First-principles data

SnAlMo10 in C2/m was studied in r2SCAN, where its average DOS within approximately ±0.4 eV of the Fermi level equals 0.809 states/eV per atom, its maximum zone-centre vibrational frequency of the computational cell equals 329.4 1/cm and its ΔH_mix relative to Mo5Al (Cmmm) and Mo5Sn (Cmmm) equals 3.548 meV per atom.
InRh2Cd in Fm-3m was studied in r2SCAN, where its average DOS within approximately ±0.4 eV of the Fermi level equals 0.365 states/eV per atom and its maximum zone-centre vibrational frequency of the computational cell equals 188.9 1/cm.
Within rVV10, Pt4SnS3Se7 in P3m1 is found to have an average DOS within approximately ±0.4 eV of the Fermi level of 0.244 states/eV per atom, a Hill-averaged shear modulus GH of 26.78 GPa, an E_VRH of 68.07 GPa, a single-crystal elastic constant C11 of 150.8 GPa, a single-crystal elastic constant C12 of 49.87 GPa and a single-crystal elastic constant C13 of 30.43 GPa.
Within rVV10, In3N2 in C2/m is found to have an average DOS within approximately ±0.4 eV of the Fermi level of 0.169 states/eV per atom.